Calculated properties

1. gas-phase abstraction Pt(CH3)2(cod) + H → Pt(cyclo[CH2CH2CHCHCH2CHCHCH])(CH3)2 + H2, cod: 1,5-cyclooctadiene: transition-state theory with Eckart tunneling on r²SCAN-D4//ωB97X-D3(BJ) (remark: not checked against measurements) log₁₀ of the rate coefficient in cm³ molecule⁻¹ s⁻¹ at 100 °C in the high-pressure limit -9.2, log₁₀ of the rate coefficient in cm³ molecule⁻¹ s⁻¹ at 200 °C in the high-pressure limit -9.4, log₁₀ of the rate coefficient in cm³ molecule⁻¹ s⁻¹ at 300 °C in the high-pressure limit -9.5, log₁₀ of the rate coefficient in cm³ molecule⁻¹ s⁻¹ at 400 °C in the high-pressure limit -9.6
2. gas-phase silylation reaction SnCl₄ + SiHCl₃ → Sn(SiCl₃)Cl₃ + HCl: transition-state theory with Eckart tunneling on PW6B95-D3(BJ)//ωB97X-D3(BJ) (remark: not checked against measurements) log₁₀ of the rate coefficient in cm³ molecule⁻¹ s⁻¹ at 100 °C in the high-pressure limit -43.2, log₁₀ of the rate coefficient in cm³ molecule⁻¹ s⁻¹ at 200 °C in the high-pressure limit -37.2, log₁₀ of the rate coefficient in cm³ molecule⁻¹ s⁻¹ at 300 °C in the high-pressure limit -33.2, log₁₀ of the rate coefficient in cm³ molecule⁻¹ s⁻¹ at 400 °C in the high-pressure limit -30.4
3. protolytic elimination of CH₄ from Al(CH₃)₂Cl + HCl to form Al(CH₃)Cl₂ in the gas phase: transition-state theory with Eckart tunneling on PW6B95-D3(BJ)//ωB97X-D3(BJ) (remark: the same calculation in ωB97M-V missed its lab check on rates) log₁₀ of the rate coefficient in cm³ molecule⁻¹ s⁻¹ at 100 °C in the high-pressure limit -14.1, log₁₀ of the rate coefficient in cm³ molecule⁻¹ s⁻¹ at 200 °C in the high-pressure limit -13.9, log₁₀ of the rate coefficient in cm³ molecule⁻¹ s⁻¹ at 300 °C in the high-pressure limit -13.7, log₁₀ of the rate coefficient in cm³ molecule⁻¹ s⁻¹ at 400 °C in the high-pressure limit -13.5
4. the gas-phase ligand exchange Zn(C2H5)2 + Si2H6 → ZnH(C2H5) + CH3CH2SiH2SiH3: transition-state theory with Eckart tunneling on ωB97M-V//ωB97X-D3(BJ) (remark: not checked against measurements) log₁₀ of the rate coefficient in cm³ molecule⁻¹ s⁻¹ at 100 °C in the high-pressure limit -32.9, log₁₀ of the rate coefficient in cm³ molecule⁻¹ s⁻¹ at 200 °C in the high-pressure limit -29.2, log₁₀ of the rate coefficient in cm³ molecule⁻¹ s⁻¹ at 300 °C in the high-pressure limit -26.7, log₁₀ of the rate coefficient in cm³ molecule⁻¹ s⁻¹ at 400 °C in the high-pressure limit -25.0
5. oxygen-transfer redox reaction Pt(CH₃)₂(g) + N₂O(g) → PtO(CH₃)₂(g) + N₂(g): transition-state theory with Eckart tunneling on PW6B95-D3(BJ)//ωB97X-D3(BJ) (remark: the same calculation in ωB97M-V missed its lab check on rates) log₁₀ of the rate coefficient in cm³ molecule⁻¹ s⁻¹ at 100 °C in the high-pressure limit -27.9, log₁₀ of the rate coefficient in cm³ molecule⁻¹ s⁻¹ at 200 °C in the high-pressure limit -24.7, log₁₀ of the rate coefficient in cm³ molecule⁻¹ s⁻¹ at 300 °C in the high-pressure limit -22.5, log₁₀ of the rate coefficient in cm³ molecule⁻¹ s⁻¹ at 400 °C in the high-pressure limit -21.0
6. protonolysis reaction WF₆ + (CH₃)₃CNH₂ → W((CH₃)₃CNH)F₅ + HF in the gas phase: transition-state theory with Eckart tunneling on PBE0-D3(BJ)//ωB97X-D3(BJ) (remark: the same calculation in ωB97M-V missed its lab check on rates) log₁₀ of the rate coefficient in cm³ molecule⁻¹ s⁻¹ at 100 °C in the high-pressure limit -27.7, log₁₀ of the rate coefficient in cm³ molecule⁻¹ s⁻¹ at 200 °C in the high-pressure limit -25.1, log₁₀ of the rate coefficient in cm³ molecule⁻¹ s⁻¹ at 300 °C in the high-pressure limit -23.3, log₁₀ of the rate coefficient in cm³ molecule⁻¹ s⁻¹ at 400 °C in the high-pressure limit -22.1
7. gas-phase protolysis Cu(acac)2 + HCl → Cu(acac)Cl + Hacac, Hacac: acetylacetone (enol), acac: acetylacetonate: transition-state theory with Eckart tunneling on PBE0-D3(BJ)//ωB97X-D3(BJ) (remark: the same calculation in ωB97M-V missed its lab check on rates) log₁₀ of the rate coefficient in cm³ molecule⁻¹ s⁻¹ at 100 °C in the high-pressure limit -16.6, log₁₀ of the rate coefficient in cm³ molecule⁻¹ s⁻¹ at 200 °C in the high-pressure limit -15.8, log₁₀ of the rate coefficient in cm³ molecule⁻¹ s⁻¹ at 300 °C in the high-pressure limit -15.3, log₁₀ of the rate coefficient in cm³ molecule⁻¹ s⁻¹ at 400 °C in the high-pressure limit -14.9
8. the gas-phase ligand exchange SiH2I2 + Al(CH3)3 → SiHI2CH3 + AlH(CH3)2: transition-state theory with Eckart tunneling on PW6B95-D3(BJ)//ωB97X-D3(BJ) (remark: not checked against measurements) log₁₀ of the rate coefficient in cm³ molecule⁻¹ s⁻¹ at 100 °C in the high-pressure limit -23.5, log₁₀ of the rate coefficient in cm³ molecule⁻¹ s⁻¹ at 200 °C in the high-pressure limit -21.8, log₁₀ of the rate coefficient in cm³ molecule⁻¹ s⁻¹ at 300 °C in the high-pressure limit -20.7, log₁₀ of the rate coefficient in cm³ molecule⁻¹ s⁻¹ at 400 °C in the high-pressure limit -19.9